Calculated properties

- Sr2GeTe2F2 (P-4m2, no. 115): PBEsol+SOC (remark: without LO-TO splitting) highest phonon wavenumber at q = 0 (without LO–TO splitting) 266 1/cm
- LiZrIrSn (F-43m): WC formation energy per atom -0.80 eV per atom
- wurtzite ZnTe (P63mc), -1.5% uniaxial strain along [11-20]: r2SCAN meta-GGA E_strain 1.431 meV/atom, longitudinal stress in uniaxial tension (+) or compression (−) -1.050 GPa
- Y4NiCu3 (P4/mmm, no. 123): optB86b-vdW volume 20.0 Å3/atom
- BiAlSe3 (R3m, no. 160): AFQMC cohesive energy per atom 3.466 eV per atom
- CaBiAsO6 (P312, no. 149), under biaxial strain of +1% in the (11-20) plane, other dimensions fixed: RS-DDH computed minimum direct band gap 4.037 eV
- TaTiC (P31m, no. 157): r2SCAN meta-GGA formation energy per atom -0.68 eV per atom
- Al2Ga2SiO8 (C2/m, no. 12): DFT-LDA (remark: doubtful: it includes the strain energy of another functional's geometry) mixing enthalpy with respect to C2/m Al4SiO8 and C2/m Ga4SiO8 -17.11 meV/atom
- Pt3Cd (Pm-3m, no. 221): AM05 computed band gap 0.00 eV
- Sb3AsN4O4 (P1, no. 1): r2SCAN+D4 harmonic average of the effective mass of holes over crystal directions 2.473 m_e
- ReIr5 (Cmmm, no. 65), under biaxial strain of +1.5% in the (001) plane: HSE06 hybrid DFT volume 14.3 Å3/atom
- Y4Zr2CN5 (C2/m, no. 12): PET-OMat-S (machine-learned potential) volume 14.0 Å3/atom
- Mg2YN (R-3m): HSE06 hybrid DFT volume 19.3 Å3/atom
- Y2Se3 (P-3m1): DFT (PBEsol) volumetric mass density 5.354 g cm⁻³, mean NN distance 2.820 Å, cell parameter a 4.456 Å, unit-cell parameter c 7.478 Å, mean first-shell distance at the Se site 2.942 Å; vs expt.: Y2Se3 (Fddd): density = 5.13 g/cm³
- MgLiCuSnSe4 (I-4, no. 82): DFT (PBEsol) volume 24.3 Å3/atom
- L10 TaIr: PET-OMat-S (machine-learned potential) bulk elastic modulus 261 GPa